Formula & Symmetry & System & Theory & Remark & Formation enthalpy [eV] \\
\hline
YAuSi & P6_3/mmc, no. 194 & neutral antisite Au on the Si sublattice (AuSi), 24-atom supercell, elemental reference states & GGA-PBEsol & - & 0.8 \\
CsAlTe3 & P2_1/c, no. 14 & neutral antisite Te on the Al sublattice (TeAl), 40-atom supercell, elemental reference states & PET-OMat-S (machine-learned potential) & - & 2.2 \\
Ga3AlP2As2 & Pm, no. 6 & neutral Ga vacancy (VGa) (site 1 of 3), 32-atom supercell, elemental reference states & LDA & doubtful: it includes the strain energy of another functional's geometry & 4.4 \\
zinc-blende InAs & F-43m & neutral In vacancy, 32-atom cell, As-rich & LDA & doubtful: it includes the strain energy of another functional's geometry & 2.9 \\
Ga4TeSe3 & Pmn2_1, no. 31 & neutral Se vacancy (VSe) (site 1 of 3), 32-atom supercell, elemental reference states & SevenNet-0+D3(BJ) (machine-learned potential) & - & 2.5 \\
PtAgCuAl9 & P4mm, no. 99 & neutral antisite Pt on the Cu sublattice (PtCu), 48-atom supercell, elemental reference states & SevenNet-l3i5 (machine-learned potential) & - & -1.8 \\
In2Al2PAs3 & Amm2, no. 38 & neutral As vacancy (VAs) (site 1 of 2), 32-atom supercell, elemental reference states & LDA & doubtful: it includes the strain energy of another functional's geometry & 3.2 \\
Ba2CuZnO4 & P4/mmm, no. 123 & neutral H interstitial defect (H_i), 32-atom supercell, elemental reference states & r2SCAN+D3(BJ) & - & 0.4 \\
Mg4LaZn8 & C2/m, no. 12 & neutral antisite Zn on the Mg sublattice (ZnMg) (site 1 of 2), 26-atom supercell, elemental reference states & r2SCAN+SOC & doubtful: it includes the strain energy of another functional's geometry & 0.1 \\
Pt2Ni3CuAl6 & Amm2 & neutral Ni-on-Al antisite (next to 6 Al, 2 Cu, 2 Ni and 4 Pt), 24-atom cell, from the pure elements & r²SCAN & - & 0.9 \\
AgCu2 & I4/mmm, no. 139 & neutral Ag vacancy (VAg), 27-atom cell, Cu-rich growth conditions & HSE06 & doubtful: it includes the strain energy of another functional's geometry & 0.9 \\
ZrTi3Zn8 & P3m1, no. 156 & neutral Ti vacancy (VTi) (next to 4 Ti and 12 Zn), 36-atom supercell, elemental reference states & MACE-MPA-0 (machine-learned potential) & - & 1.9 \\
Ti3W & Cmcm, no. 63 & neutral W vacancy (VW), 32-atom cell, W-rich growth conditions & PET-OMAD-S (machine-learned potential) & - & 1.3 \\
Rb2ThPbS4 & P2/m, no. 10 & neutral antisite Pb on the Th sublattice (PbTh), 32-atom supercell, elemental reference states & r2SCAN+rVV10 & - & 6.9 \\
CdAs2 & P4_12_12, no. 92 & neutral H interstitial defect (H_i), 24-atom cell, As-rich growth conditions & PET-MAD-S 1.6 (machine-learned potential) & - & 1.0 \\
Au4In & C2/m, no. 12 & neutral In vacancy (VIn), 30-atom cell, In-rich growth conditions & GGA-PBEsol & - & 1.3 \\
CaP2O4H4 & C2/c, no. 15 & neutral H vacancy (VH) (site 1 of 2), 66-atom supercell, elemental reference states & HSE06+D3(BJ) & doubtful: it includes the strain energy of another functional's geometry & 1.7 \\
La2Rh4Ge3Si & P-4m2, no. 115 & neutral Ge vacancy (VGe) (5-fold site), 30-atom supercell, elemental reference states & r²SCAN & - & 3.2 \\
NbWMo6 & P4/mmm & neutral W vacancy, 32-atom cell, from the pure elements & r²SCAN & - & 3.7 \\
BaSrSe2O6 & R-3, no. 148 & neutral O interstitial (O_i), 30-atom supercell, elemental reference states & r2SCAN+rVV10 & - & -1.1 \\
La8GeSe4S3 & R-3m, no. 166 & neutral La vacancy (VLa) (next to 3 S and 3 Se), 32-atom supercell, elemental reference states & PET-OMat-S (machine-learned potential) & - & 2.1 \\
Ac2O3 & P-3m1, no. 164 & neutral Ac vacancy (VAc), 30-atom cell, Ac-rich growth conditions & GGA-PBEsol & - & 12.0 \\
Ca4Au3Sb & I4/mmm, no. 139 & neutral antisite Sb on the Au sublattice (SbAu) (8-fold site), 32-atom supercell, elemental reference states & HSE06 & doubtful: it includes the strain energy of another functional's geometry & -0.9 \\
HfPtPd2Te8 & P3m1, no. 156 & neutral Te interstitial (Te_i), 36-atom supercell, elemental reference states & r2SCAN-L & doubtful: it includes the strain energy of another functional's geometry & 1.1 \\
Sr4Te3 & R-3m, no. 166 & neutral Te vacancy (VTe) (site 2 of 2), 28-atom cell, Sr-rich growth conditions & GGA-PBEsol & - & 0.6 \\
Ge6SSe4Te & P1, no. 1 & neutral Te interstitial (Te_i), 24-atom supercell, elemental reference states & r²SCAN & doubtful: it includes the strain energy of another functional's geometry & 3.0 \\
VB2F8 & C2/m & neutral B vacancy, 33-atom cell, from the pure elements & r2SCAN+D3(BJ) & - & 3.1 \\
Ag5Cu & P4/mmm, no. 123 & neutral Ag vacancy (VAg) (site 3 of 3), 24-atom cell, Cu-rich growth conditions & HSE06 & doubtful: it includes the strain energy of another functional's geometry & 0.9 \\
TiPt4Se10 & P-3m1, no. 164 & neutral Pt interstitial (Pt_i), 45-atom supercell, elemental reference states & r²SCAN & doubtful: it includes the strain energy of another functional's geometry & 0.9 \\
Nb2VO6 & P4_2/mnm, no. 136 & neutral O vacancy (Vac_O) (site 2 of 2), 36-atom supercell, elemental reference states & HSE06 & not the ground state; doubtful: it includes the strain energy of another functional's geometry & 6.1 \\
CdZnO2 & I-42d, no. 122 & neutral O interstitial (O_i), 32-atom supercell, elemental reference states & HSE06 & doubtful: it includes the strain energy of another functional's geometry & 1.8 \\
TaRh2Ni & P4/mmm, no. 123 & neutral H interstitial defect (H_i), 32-atom supercell, elemental reference states & MACE-MPA-0 (machine-learned potential) & - & 0.0 \\